Calculated properties

According to DFT (r2SCAN), interstitial C diffusion in cubic Sc2O3 (path: the lowest for long-range travel, charge -2) (remark: a rival form or path lies close; it may have changed its form; not checked against measurements) has a migration barrier at -2% biaxial strain in the (001) plane in the most favourable orientation of 1.997 eV and a migration barrier at +2% biaxial strain in the (001) plane in the most favourable orientation of 2.142 eV.